Simulation summary

HSE06 ΔSCF on r2SCAN+rVV10 geometries run on (101)-oriented α-cristobalite SiO2 with a single-silanol surface concentration of 4.9 × 10¹⁴ cm⁻², surface O atom (bonded to H and Si, and to Al of the adsorbate; donating an H bond to O; 0.1 Å below the adsorbate-free surface's top heavy atom) beside the adsorbed product of the step Al-O-H* + Hf(NMe2)4 → Al-O-Hf(NMe2)3* + HNMe2 (earlier: AlMe3 monomer binds at O-H and loses Me as CH4, then H2O replaces the grafted group's Me with OH, releasing CH4 (twice)), coverage 0.61 per nm² (remark: its lab check passed, but had no case like this; the product may have lower forms) finished: core-level O 1s binding energy (from the vacuum level of the adsorbate-free surface, calibrated to one measured line) = 539.97 eV, core-level O 1s binding-energy shift (relative to the substrate's own line) = 2.02 eV